- bond scission of adsorbed CCO that gives C2* and O* on molybdenum (111): harmonic transition-state theory on rev-vdW-DF2 (remark: this method missed its lab check on barriers) log10 of the forward rate constant in s⁻¹ (200 °C) 6.5, log10 of the forward rate constant in s⁻¹ (300 °C) 7.6, log10 of the forward rate constant in s⁻¹ (400 °C) 8.5, log10 of the backward rate constant in s⁻¹ (300 °C, per site at unit coverages) -2.5